First-principles data

We ran r2SCAN on HSE06 geometries on the Mg-W pair (MgHf–WHf) in ZrHfO4 (Pc, monoclinic) (polar orthorhombic phase, alternating Hf/Zr (001) layers, charge state +1, S = 1/2, approximately C1 symmetry) and found that its spin population summed over all Hf atoms is -0.01 electrons, its spin population summed over all Mg atoms is -0.01 electrons, its spin population summed over all O atoms is 1.04 electrons, its spin population summed over all W atoms is 0.00 electrons and its spin population summed over all Zr atoms is -0.02 electrons.
We ran PBEsol on HSE06 geometries on the Sn-N pair (Sn_Hf–N_i) in m-HfO2 (spin-1/2 center with charge +2 and roughly C1 symmetry) and found that its spin population summed over all Hf atoms is 0.02 electrons, its spin population summed over all N atoms is 0.60 electrons, its spin population summed over all O atoms is 0.38 electrons and its spin population summed over all Sn atoms is 0.01 electrons.
When the Hf-O pair (Hf_In–O_i) in c-In2O3 (net charge 0, electron spin 1/2, host In site with 6 bonds to O averaging 2.19 Å, symmetry close to C1) is calculated with HSE06 (remark: this charge is never the stable one), the spin population summed over all Hf atoms is -0.02 electrons, the spin population summed over all In atoms is -0.01 electrons and the spin population summed over all O atoms is 1.03 electrons.